Computed values

| formula | symmetry | theory | reflectance (450 nm) [%] | reflectance (550 nm) [%] | reflectance (633 nm) [%] | reflectance (650 nm) [%] |
|---|---|---|---|---|---|---|
| AgHf2Zr | #123 | r2SCAN | 55 | 61 | 63 | 62 |
| La2MgY2 | #12 | r2SCAN | 62 | 63 | 64 | 64 |